According to DFT-PBEsol, the AgO8ScTe2(010) surface (Cmmm) (7.1 Å slab) has a γ_surf of 0.24 J m⁻².